Calculated properties

Within a mean-field microkinetic model on RPBE//rev-vdW-DF2 (worse than guessing on published processes), Ir(111) surface under thermal ALD of Ir with IrCl3, HI and H2 supplied in turn (doses: 10 Pa for 2 s then 100 Pa for 10 s then 100 Pa for 10 s, with 5 s purges) (remark: this model missed its lab check; self-limited growth) is found to have a net Ir loading per cycle at T = 200 °C of 0.64 atoms/nm².